* Ge2N2O (space group Cm), Ta substituting for Ge, 1 in 12: LDA (remark: doubtful: it includes the strain energy of another functional's geometry) substitutional energy -0.55 eV
* Cr3Si-type Ti3Pt, Ca-on-Ti substitution, 1 in 24: r²SCAN substitutional energy 2.75 eV